{"formula": "bare W(110) versus amorphous SiO2 with 4.1 OH per nm²", "case": "initial uptake of isopropoxodimethylaluminium after the inhibitor aniline (100 Pa; a full layer wherever it stays), precursor at 10 Pa", "xc": "transition-state theory on rev-vdW-DF2//r2SCAN+rVV10 (no better than guessing on published processes)", "remark": "this method missed its lab check on sticking probabilities; first steps on ideal surfaces, not a film's selectivity; one patch of a glass that a learned potential made; the limits are for a further step that takes 1 s or no time; the reference surface relaxed to a lower form; the slab has a lower form; this approach missed its lab check on selectivity; uptake on SiO2 may be too high; uptake on W(110) is rough", "lower bound on the uptake rate on W(110) relative to that on SiO2 at 150 °C, as log10": -1.5, "lower bound on the uptake rate on W(110) relative to that on SiO2 at 250 °C, as log10": -5.1, "lower bound on the uptake rate on W(110) relative to that on SiO2 at 350 °C, as log10": -7.4, "upper limit of log10(R_W(110)/R_SiO2) for uptake at 150 °C": 0.0, "upper limit of log10(R_W(110)/R_SiO2) for uptake at 250 °C": 0.0, "upper limit of log10(R_W(110)/R_SiO2) for uptake at 350 °C": 0.0}